{"formula": "unsupported 8-cation-layer (101) slab cleaved from ferroelectric o-Hf₀.₅Zr₀.₅O₂ (Pca21)", "case": "Ps along c, interleaved Hf and Zr atomic layers, double-sided H₂O adsorption, 1 per side per 37 Å² cell", "xc": "r2SCAN+rVV10", "remark": "not checked against measurements; it may have no barrier to the lower form; sensitive to the arrangement of H; only metastable", "vacuum level (VL) offset of the +P face with respect to the −P face [eV]": -1.90, "change in ionization potential relative to the bare film (from the bulk VBM, averaged over both surfaces) [eV]": 0.27}
{"formula": "a free-standing (011) film of 8 cation layers cut from polar orthorhombic (Pca21) ZrO2", "case": "polar axis c, with 4 H2O taken up on each face per 38 Å² cell", "xc": "r2SCAN on r2SCAN+rVV10 geometries", "remark": "not checked against measurements; some molecules are loosely bound and turn easily; sensitive to the arrangement of H", "vacuum level (VL) offset of the +P face with respect to the −P face [eV]": -0.87}
{"formula": "unsupported 6-cation-layer (001) slab cleaved from ferroelectric o-HfO₂ (Pca21)", "case": "P ∥ c, NH₂⁻(ads) on the P+ face and H⁺(ads) on the P− face, 1 of each per 26 Å² cell", "xc": "LDA on r2SCAN+rVV10 geometries", "remark": "not checked against measurements; sensitive to the arrangement of H", "vacuum level (VL) offset of the +P face with respect to the −P face [eV]": -1.31}